## Si dangling bond (backed by two Si and one O) with added Br near the interface of HfO2/SiO2 on Si(001), depth 0.6 Å in the Si, upper (001) face against SiO2, interface 1
HSE06 results
remark: one site in one model; shallow levels aren't counted; a lower structure may be missing
defect charge stable across the Si bandgap: 0.00 e